Simulation summary

## In2NAs (space group Pmc21), (110) surface, 10.1 Å film
DFT-HSE06 results
calculated minimum direct band gap: 1.169 eV

## Ag2CuSnTe4 (space group I-42m), (100) surface, 6.1 Å film
DFT (LDA) results
remark: doubtful
work function: 5.11 eV

## Cu3AsS4 (space group P-43m)
DFT-r2SCAN results
cell parameter a: 5.262 Å

## Ti2Pd2InSb (space group Fdd2), neutral Ti interstitial, 24-atom cell, from the pure elements
DFT-r2SCAN results
formation enthalpy: 0.35 eV

## Sn4Hg2SeS2Te3 (space group Pm, #6)
PET-MAD-S 1.6 (machine-learned potential) results
average volume per atom: 30.7 Å³/atom

## In2PSb (space group P3m1)
vdW-DF3-opt1 results
density of states N(E) averaged over approximately E_F ± 0.4 eV: 0.081 states/eV per atom

## LiAuP2 (space group Cc), Zn substituting for Au, 1 in 10
AM05 results
calculated gap between the highest occupied and lowest unoccupied levels: 0.000 eV

## Mo3Co2NiSi3 (space group P3m1, #156), (11-20)-oriented surface, 5.7 Å thick layer
DFT-r2SCAN results
mean distance to the closest neighbouring atom: 2.298 Å
geometric slab thickness excluding atomic radii: 4.056 Å
shortest interatomic distance d_min: 2.202 Å

## Ti3Pd5 (space group Ibam), neutral C interstitial, 32-atom cell
DFT-r2SCAN results
density of states N(E) averaged over approximately E_F ± 0.4 eV: 0.684 states/eV per atom

## MgFeRhPt (space group F-43m), (110) surface, 8.6 Å film
DFT-r2SCAN results
work function: 4.43 eV

## ordered TaW0.5Mo0.5 (space group Fm-3m, #225), neutral W antisite on the Mo site (W_Mo), 32-atom host supercell, chemical potentials taken from the elemental phases
DFT-PBEsol results
formation enthalpy: 0.16 eV

## Pt2AuGa2 (space group P4/mbm), (100) surface, 14.8 Å film
DFT-r2SCAN results
E_surf: 1.24 J/m2